{"compound": "MgCd2HgS4", "space_group": "I-42m, no. 121", "method": "PET-OMAD-S (machine-learned potential)", "frequency of the lowest Γ-point optical mode (negative values denote imaginary frequencies) [cm^-1]": 42.32, "Tr(κL)/3 at 300 K [W/m-K]": 2.632, "in-plane (⊥ c) lattice thermal conductivity at 300 K [W/m-K]": 2.866, "κL,c(300 K) [W/m-K]": 2.165, "κl,avg (300 K, no isotope scattering) [W/m-K]": 2.662}
{"compound": "K2LaBiS4", "space_group": "P2/m, no. 10", "method": "SevenNet-l3i5 (machine-learned potential)", "frequency of the lowest Γ-point optical mode (negative values denote imaginary frequencies) [cm^-1]": 29.56}
{"compound": "BSeF", "space_group": "R3m, no. 160", "method": "rev-vdW-DF2", "frequency of the lowest Γ-point optical mode (negative values denote imaginary frequencies) [cm^-1]": 203.1}
{"compound": "In3Ga2PAs4", "space_group": "Imm2, no. 44", "method": "r²SCAN", "frequency of the lowest Γ-point optical mode (negative values denote imaginary frequencies) [cm^-1]": 46.04}